## gaseous Cu(OAc)2, name: bis(acetato)copper
G0W0@ωB97X-D3(BJ)//ωB97X-D3(BJ) results
remark: not checked against measurements
binding energy of occupied level 31, counted from the highest, with levels of like energy grouped: 30.2 eV
binding energy of occupied level 32, counted from the highest, with levels of like energy grouped: 33.5 eV

## gaseous Cu(nacnac)(NCMe), name: (acetonitrile)(N,N'-dimethyl-2,4-pentanediiminato)copper
G0W0@ωB97X-D3(BJ)//ωB97X-D3(BJ) results
remark: not checked against measurements
binding energy of occupied level 31, counted from the highest, with levels of like energy grouped: 24.6 eV
binding energy of occupied level 32, counted from the highest, with levels of like energy grouped: 27.5 eV
binding energy of occupied level 33, counted from the highest, with levels of like energy grouped: 28.5 eV